Calculated properties

According to PBE, MgZn<sub>2</sub>O<sub>3</sub> in No. 44 has a mean atomic volume of 12.3 Å³/atom. According to LDA, ScInN2 in R-3m (remark: doubtful: it includes the strain energy of another functional's geometry) has a formation energy of -1.09 eV per atom. According to PBEsol, Sn<sub>2</sub>CdS<sub>3</sub> in No. 164 has a formation energy of -0.48 eV per atom. At the vdW-DF-C09 level, Sn2Pt3Se10 in P-3m1 (on the lattice of Ti2Pt3Se10) shows a density of states within about 0.4 eV of the Fermi energy of 0.195 states/eV per atom. At the PET-OMat-S (machine-learned potential) level, ordered Ge<sub>0.5</sub>Si<sub>2.5</sub>N<sub>4</sub> in No. 82 shows a lowest optical phonon frequency at Γ (imaginary shown as negative) of 224.6 cm-1. According to PBEsol, ordered Ta<sub>0.2</sub>Nb<sub>0.8</sub>N in No. 187 has a lowest optical phonon frequency at Γ (imaginary shown as negative) of 103.6 cm-1. According to PBE, Mg<sub>7</sub>SiN<sub>6</sub> in No. 72 ((001) biaxial strain, ε = +1.6%) has a calculated energy gap of 1.42 eV. According to r2SCAN, BeNi in Pm-3m has a density of states within about 0.2 eV of the Fermi energy of 0.468 states/eV per atom and an average band velocity magnitude at E<sub>F</sub> of 4.368 10⁵ m/s.